Compound	Space group	Case	Method	Remark	Result
GaMo₂O₆ (gallium molybdenum oxide)	Pc	-	hybrid DFT (HSE06)	-	HSE06 mean altermagnetic band splitting 0.022 eV
MgBeWMoN₄	R3m	-	hybrid DFT (HSE06)	-	computed direct band gap 1.16 eV
Sc4Mg3Ag3	P4/nmm	-	DFT (r2SCAN)	the magnetic order is undecided	magnetic moment per atom 0.00 Bohr magnetons per atom
AuSiNS	C2/c	-	r2SCAN+rVV10	-	ΔHf -0.65 eV/atom
MnNH·NH3	P21/c	-	r2SCAN+rVV10	-	bulk modulus B 22 GPa
Ba₂CuO₂(BO₃)	P6₃/m	-	DFT (r2SCAN)	-	mean atomic volume 16.0 A^3/atom
intermetallic Sc₂Co₂In	P4/mbm	-	DFT (r2SCAN)	the magnetic order is undecided	largest atomic magnetic moment 1.45 μB; net magnetization 0.25 T; Fermi-level spin polarization magnitude 41 %; min(E_non-FM) − EFM 4 meV per magnetic atom
Cr₂GeB	P6₃/mmc	(10-10) face	DFT (r2SCAN)	-	γ_surf 1.65 J/m²
ScSbSe₂	P2₁/m	-	r2SCAN+rVV10	-	mean atomic volume 27.5 A^3/atom
Cu₂NiGeS₄	Fmm2	-	DFT (r2SCAN)	the magnetic order is undecided	magnetic moment per atom 0.00 Bohr magnetons per atom
Zr₂TiO₆ (zirconium titanium oxide)	P-62m	-	DFT (r2SCAN)	-	mean atomic volume 9.4 A^3/atom
In₄As₂S₃	P1	without spin polarization	r2SCAN+rVV10	-	mean atomic volume 27.5 A^3/atom
NiSnSb₂ (nickel tin antimonide)	Immm	(0 1 0) face, without spin polarization	DFT (r2SCAN)	-	γ_surf 0.61 J/m²
La₂CuTi₂O₈ (lanthanum copper titanium oxide)	Cmmm	-	hybrid DFT (HSE06)	-	ΔHf -2.91 eV/atom
Mn2GeC	P63/mmc	-	DFT-PBEsol	-	magnetic moment per atom 0.00 Bohr magnetons per atom
Ba3Y2Ir2O12	Pn-3m	-	DFT (r2SCAN)	-	ΔHf -2.41 eV/atom
YIn₂N₃ (yttrium indium nitride)	Pmn2₁	-	DFT (r2SCAN)	-	ΔHf -0.69 eV/atom
RbLi(NO₃)₂	R-3	(01-12) face	DFT (r2SCAN)	-	γ_surf 0.19 J/m²
BiRuO₄ (bismuth ruthenium oxide)	P2₁/c	-	DFT (r2SCAN)	-	ΔHf -1.19 eV/atom
AcFe₂Ge₂ (actinium iron germanide)	I4/mmm	-	DFT-PBEsol	-	D_calc 9.10 g/cm³; decomposition energy ΔEd (compound minus competing phases) -6 meV atom⁻¹; DOS(EF) 0.64 per eV per atom
Au2RuMoO6	P21/m	-	r2SCAN+U	-	ΔHf -1.01 eV/atom
intermetallic MnCoGa	I-4m2	-	DFT (r2SCAN)	-	bulk modulus B 116 GPa
Ni2TiSiO6	P-1	-	r2SCAN+U	-	largest atomic magnetic moment 1.70 μB; net magnetization 0.00 T; min(E_non-FM) − EFM -5 meV per magnetic atom
V₃(PO₄)₂	C2/m	-	r2SCAN+U	-	largest atomic magnetic moment 2.23 μB; net magnetization 0.00 T; min(E_non-FM) − EFM -231 meV per magnetic atom
Na₃Ni(AsO₄)(CO₃)	P2₁/m	-	hybrid DFT (HSE06)	-	largest atomic magnetic moment 1.72 μB; net magnetization 0.00 T; min(E_non-FM) − EFM -4 meV per magnetic atom
BiMnF6	P21/m	-	r2SCAN+U+rVV10	-	mean atomic volume 13.0 A^3/atom
Ni3TiO5	P1	-	r2SCAN+U	-	largest atomic magnetic moment 1.68 μB; net magnetization 0.00 T; min(E_non-FM) − EFM -70 meV per magnetic atom
Nb₄MnC₄ (niobium manganese carbide)	I4/m	double counting: fixed, bands: pbesol, kelvin: 600	PBEsol+DMFT at 600 K with a fixed double counting	-	DMFT magnetic-ion character of the band-edge states (lesser of the two edge values, 0 if there is no gap or a broad band defines it) 0.00 %
rhombohedral CsGeBr₃	-	(11-20) face	r2SCAN+rVV10	-	IP 5.51 eV
Ru₂IrO₅ (ruthenium iridium oxide)	Pmn2₁	-	DFT (r2SCAN)	-	largest atomic magnetic moment 0.54 μB; net magnetization 0.00 T; Fermi-level spin polarization magnitude 0.00 %; min(E_non-FM) − EFM -11 meV per magnetic atom
BaSrGa2Se5	P21/c	-	DFT (r2SCAN)	-	ΔHf -1.49 eV/atom
CaIr2O5	P21/m	-	DFT (r2SCAN)	the magnetic order is undecided	largest atomic magnetic moment 0.29 μB; net magnetization 0.00 T; Fermi-level spin polarization magnitude 0.00 %; min(E_non-FM) − EFM -3 meV per magnetic atom